Simulation summary

hybrid DFT (HSE06) run on CuAgSiS3 (Cc) finished: magnetic moment = 0.0 μB per atom
DFT (r2SCAN) run on ZrCeSr2O6 (P21/c) finished: mass density = 5.60 g/cm³, decomposition energy (negative if stable) = 23 meV per atom, cohesive energy (E_coh) = 6.53 eV atom⁻¹
DFT (r2SCAN) run on V2Al4O9(01-11) surface (P-3c1) finished: surface energy σ = 1.8 J m⁻²
r²SCAN+rVV10 run on Li3TlGa2O6 (Cmc21) finished: modulus of rigidity = 38 GPa, elastic modulus = 101 GPa
r²SCAN+D4 run on YLu2C (P63mc) (remark: the magnetic order is undecided) finished: magnetic moment = 0.1 μB per atom
r²SCAN+rVV10 run on GeSbTe (P3m1) finished: formation enthalpy = 0.0 eV atom⁻¹
DFT (r2SCAN) run on Sn3O2F2 (Cmc21) finished: bulk modulus = 19 GPa
a learned potential, on slabs that it relaxed and DFT didn't run on Ti9Ge2N8 (P63/mmc), face: (1 0 8) finished: average surface energy of the equilibrium crystal shape from slabs relaxed with a machine-learned potential rather than DFT = 1.99 J m⁻², relative area of the predominant {hkl} family on the equilibrium crystal shape (ECS), from MLIP-optimized slabs without DFT reoptimization = 40 %, equilibrium morphology flatness from MLFF-optimised slabs without DFT re-optimisation = 1.83, Wulff shape elongation (MLIP-relaxed slabs, no DFT relaxation) = 1, ECS sphericity from MLFF-relaxed slabs without DFT relaxation = 0.88, proportion of the equilibrium habit covered by {108} faces, based on MLP-relaxed slabs without DFT re-relaxation = 1 %
DFT-LDA run on TiAl2Ge (I-4m2), (001) surface finished: surface energy σ = 1.6 J m⁻²
DFT (r2SCAN) run on beryllium silicon nitride (BeSiN2) (Pmc21) finished: mass density = 3.26 g/cm³, decomposition energy (negative if stable) = -139 meV per atom, cohesive energy (E_coh) = 5.91 eV atom⁻¹ [lab value: BeSiN2 (wurtzite, P63mc): density 3.24 g/cm³ (X-ray density)]
HSE06+D3 run on InSeO5H (P212121) finished: calculated band gap = 4.7 eV
DFT (r2SCAN) run on B2SO6 (P21/c) finished: formation enthalpy = -1.9 eV atom⁻¹